HSE06 hybrid DFT run on in-layer Ti interstitial defect in free-standing ML 2H-MoTe2 (remark: such sites, shapes and spins missed their lab check) finished: distance from the Ti atom to its nearest neighbour, Mo (charge -1) = 2.59 Å, Bader charge of the Ti atom (charge -1) = 1.33 e, distance from the Ti atom to its nearest neighbour, Mo (charge -2) = 2.64 Å, Bader charge of the Ti atom (charge -2) = 1.34 e